DFT results

DFT-PBEsol gives Ga2 Hf1 Mo5 [P-4m2, No. 115] a density of states within about 0.2 eV of the Fermi level of 0.584 states/eV per atom, a shear modulus (Hill average) of 106.3 GPa, a Young's modulus (Hill average) of 274.5 GPa, an elastic constant C11 of 419.6 GPa, an elastic constant C12 of 125.3 GPa and an elastic constant C13 of 126.8 GPa.